CCSD(T)//ωB97X-D3(BJ) predicts that gaseous BFCl2 (name: dichlorofluoroborane) (remark: not checked against measurements) has an electron affinity E(optimized neutral) − E(optimized anion) of 0.16 eV and a VDE (anion) of 1.70 eV.

ωB97M-V//ωB97X-D3(BJ) predicts that gaseous SnH2(NHtBu) (name: (tert-butylamido)dihydridotin) (remark: not checked against measurements) has an electron affinity E(optimized neutral) − E(optimized anion) of 1.86 eV.

B2GP-PLYP-D3(BJ)//ωB97X-D3(BJ) predicts that gaseous Mo(O)H (name: hydridooxomolybdenum) (remark: not checked against measurements; a ground state's spin is unsure) has an electron affinity E(optimized neutral) − E(optimized anion) of 1.08 eV and a VDE (anion) of 1.17 eV.

ωB97M-V//ωB97X-D3(BJ) predicts that gaseous SiEtCl3 (name: trichloro(ethyl)silane) has an electron affinity E(optimized neutral) − E(optimized anion) of 0.24 eV.

ωB97M-V//ωB97X-D3(BJ) gives gaseous Ru(dmpd)2 (name: bis(2,4-dimethylpentadienyl)ruthenium) (remark: not checked against measurements; the ion is at best metastable) an adiabatic electron affinity EA_ad (anion undergoes rearrangement) of -0.25 eV and a VDE of the anion after isomerisation of 1.20 eV.

r2SCAN-D4//ωB97X-D3(BJ) predicts that gaseous W(OMe)2 (name: dimethoxotungsten) (remark: not checked against measurements; a ground state's spin is unsure; the ion is at best metastable) has an electron affinity E(optimized neutral) − E(optimized anion) of 0.12 eV.

PBE0-D3(BJ)//ωB97X-D3(BJ) predicts that gaseous WOF (name: fluorooxotungsten) (remark: not checked against measurements; a ground state's spin is unsure) has an electron affinity E(optimized neutral) − E(optimized anion) of 1.60 eV and a VDE (anion) of 1.75 eV.

CCSD(T)//ωB97X-D3(BJ) predicts that gaseous SbH2(NMe2) (name: (dimethylamido)dihydridoantimony) (remark: not checked against measurements; the ion is at best metastable) has an electron affinity E(optimized neutral) − E(optimized anion) of -0.19 eV and a VDE (anion) of 0.89 eV.

r2SCAN-D4//ωB97X-D3(BJ) predicts that gaseous AlMe2(OiPr) (name: isopropoxodimethylaluminium (DMAI)) (remark: not checked against measurements; the ion is at best metastable) has an electron affinity E(optimized neutral) − E(optimized anion) of 0.09 eV and a VDE (anion) of 0.86 eV.

B2GP-PLYP-D3(BJ)//ωB97X-D3(BJ) predicts that gaseous ZnMe(tBu) (name: (tert-butyl)(methyl)zinc) (remark: not checked against measurements; more diffuse functions might bind the anion more; the ion is at best metastable) has an electron affinity E(optimized neutral) − E(optimized anion) of -0.40 eV and a VDE (anion) of 0.18 eV.

B2GP-PLYP-D3(BJ)//ωB97X-D3(BJ) gives gaseous AlMe2Br (name: bromodimethylaluminium) (remark: not checked against measurements) an electron affinity E(optimized neutral) − E(optimized anion) of 0.39 eV and a VDE (anion) of 1.35 eV.

B2GP-PLYP-D3(BJ)//ωB97X-D3(BJ) predicts that gaseous C2H5I (name: iodoethane) (remark: not checked against measurements) has an adiabatic electron affinity (anion is a weakly bound complex of fragments) of 0.78 eV and an anion vertical detachment energy (anion consists of loosely bound fragments) of 3.04 eV.

B2GP-PLYP-D3(BJ)//ωB97X-D3(BJ) gives gaseous MoI (name: molybdenum monoiodide) (remark: not checked against measurements) an electron affinity E(optimized neutral) − E(optimized anion) of 1.32 eV.

r2SCAN-D4//ωB97X-D3(BJ) predicts that gaseous Hf(OiPr)4 (name: tetraisopropoxohafnium) (remark: not checked against measurements; the ion is at best metastable) has an electron affinity E(optimized neutral) − E(optimized anion) of -0.56 eV and a VDE (anion) of 1.59 eV.

B2GP-PLYP-D3(BJ)//ωB97X-D3(BJ) gives gaseous C6H5Cl (name: chlorobenzene) (remark: not checked against measurements; the ion is at best metastable) an adiabatic electron affinity (anion optimises to a greatly stretched structure) of -0.35 eV and a VDE (pronounced bond lengthening in the anion) of 2.35 eV.

B2GP-PLYP-D3(BJ)//ωB97X-D3(BJ) predicts that gaseous SnMe2(NH2)2 (name: diamidodimethyltin) (remark: not checked against measurements; the ion is at best metastable) has an electron affinity E(optimized neutral) − E(optimized anion) of -0.37 eV and a VDE (anion) of 0.79 eV.

r2SCAN-D4//ωB97X-D3(BJ) gives gaseous NiOI (name: iodooxonickel) (remark: not checked against measurements) an electron affinity E(optimized neutral) − E(optimized anion) of 3.22 eV.

ωB97M-V//ωB97X-D3(BJ) predicts that gaseous (CH3)2NC(NH)NCH(CH3)2 (remark: not checked against measurements) has an electron affinity E(optimized neutral) − E(optimized anion) of 2.09 eV.

r2SCAN-D4//ωB97X-D3(BJ) gives gaseous AuF2 (name: gold difluoride) (remark: not checked against measurements; includes a large, rough spin-orbit shift) an electron affinity E(optimized neutral) − E(optimized anion) of 3.85 eV.

r2SCAN-D4//ωB97X-D3(BJ) predicts that gaseous Ta(NtBu)(NEtMe)3 (name: (tert-butylimido)tris(ethylmethylamido)tantalum (TBTEMT)) (remark: not checked against measurements; the ion is at best metastable) has an electron affinity E(optimized neutral) − E(optimized anion) of -0.35 eV and a VDE (anion) of 0.54 eV.

CCSD(T)//ωB97X-D3(BJ) predicts that gaseous WSF (name: fluorosulfidotungsten) (remark: not checked against measurements; a ground state's spin is unsure) has an electron affinity E(optimized neutral) − E(optimized anion) of 2.02 eV and a VDE (anion) of 2.09 eV.

r2SCAN-D4//ωB97X-D3(BJ) gives gaseous SnH3Et (name: ethyltrihydridotin) (remark: not checked against measurements; the ion is at best metastable) an electron affinity E(optimized neutral) − E(optimized anion) of -0.38 eV and a VDE (anion) of 0.98 eV.

B2GP-PLYP-D3(BJ)//ωB97X-D3(BJ) predicts that gaseous Se(NMe2)2 (name: bis(dimethylamido)selenium) (remark: not checked against measurements; the ion is at best metastable) has an electron affinity E(optimized neutral) − E(optimized anion) of 0.00 eV and a VDE (anion) of 1.33 eV.

B2GP-PLYP-D3(BJ)//ωB97X-D3(BJ) predicts that gaseous Ni(OH) (name: hydroxonickel) (remark: not checked against measurements; spin-contaminated; an electronic state is unsure; a ground state's spin is unsure) has an electron affinity E(optimized neutral) − E(optimized anion) of 1.17 eV.

PBE0-D3(BJ)//ωB97X-D3(BJ) predicts that gaseous CH2SiH3 (name: silylmethyl radical) (remark: this method's mean absolute error is over its lab check's limit) has an electron affinity E(optimized neutral) − E(optimized anion) of 0.91 eV.

B2GP-PLYP-D3(BJ)//ωB97X-D3(BJ) gives gaseous BS (name: boron monosulfide) an electron affinity E(optimized neutral) − E(optimized anion) of 2.21 eV.

ωB97M-V//ωB97X-D3(BJ) gives gaseous Ta(NEt2)2 (name: bis(diethylamido)tantalum) (remark: not checked against measurements; a ground state's spin is unsure) an electron affinity E(optimized neutral) − E(optimized anion) of 0.09 eV and a VDE (anion) of 0.23 eV.

ωB97M-V//ωB97X-D3(BJ) predicts that gaseous SOBr (name: bromooxosulfur) (remark: not checked against measurements; a ground state's spin is unsure) has an electron affinity E(optimized neutral) − E(optimized anion) of 2.02 eV.

r2SCAN-D4//ωB97X-D3(BJ) predicts that gaseous Ir(dmae) (name: (2-dimethylaminoethoxo)iridium) (remark: not checked against measurements; a ground state's spin is unsure) has an electron affinity E(optimized neutral) − E(optimized anion) of 0.75 eV and a VDE (anion) of 1.06 eV.

r2SCAN-D4//ωB97X-D3(BJ) gives gaseous SO2H2 (name: dihydridodioxosulfur) (remark: this method's mean absolute error is over its lab check's limit; the ion is at best metastable; a dipole-bound anion wouldn't show in this basis) an electron affinity E(optimized neutral) − E(optimized anion) of 0.09 eV.

ωB97M-V//ωB97X-D3(BJ) predicts that gaseous Co(NO)(N2) (name: (dinitrogen)(nitrosyl)cobalt) (remark: not checked against measurements; spin-contaminated) has an electron affinity E(optimized neutral) − E(optimized anion) of 1.14 eV.

B2GP-PLYP-D3(BJ)//ωB97X-D3(BJ) predicts that gaseous Ni(C2H4) (name: (ethylene)nickel) (remark: not checked against measurements; more diffuse functions might bind the anion more) has an electron affinity E(optimized neutral) − E(optimized anion) of -0.01 eV and a VDE (anion) of -0.02 eV.